Simulation summary

With kinetic Monte Carlo on the mean of r2SCAN and BEEF-vdW, we obtain for chemisorbed O on 1 ML Ru/Pt(111) after dosing 30 L of O₂ at 400 K an oxygen coverage of 0.71 ML.

With kinetic Monte Carlo on r2SCAN (VASP), we obtain for oxygen on a monolayer of Pt on Ir(111), after 3 L of O2 at 250 K an oxygen coverage of 0.00 ML.

Calculations on oxygen on Rh(111), after 530 L of O2 at 300 K with kinetic Monte Carlo on r2SCAN (VASP, hop ceiling: 0.2) yield an oxygen coverage of 0.48 ML.

With kinetic Monte Carlo on BEEF-vdW (Quantum ESPRESSO), we obtain for O/Mo(110) (30 L O₂ at 450 K) an oxygen coverage of 0.96 ML.

Calculations on O/Ti(0001) (100 L O₂ at 250 K) with kinetic Monte Carlo on the mean of r2SCAN and BEEF-vdW (remark: a bulk oxide is more stable) yield an oxygen coverage of 1 ML.

Calculations on chemisorbed O on 1 ML Rh/Pt(111) after dosing 300 L of O₂ at 600 K with kinetic Monte Carlo on PET-MAD (a learned potential) yield an oxygen coverage of 0.85 ML.

Calculations on O/V(110) (200 L O₂ at 400 K) with kinetic Monte Carlo on the mean of r2SCAN and BEEF-vdW (remark: a bulk oxide is more stable) yield an oxygen coverage of 1 ML.

Calculations on O/Cu(111) (1000 L O₂ at 250 K) with kinetic Monte Carlo on r2SCAN (VASP) yield an oxygen coverage of 0.25 ML.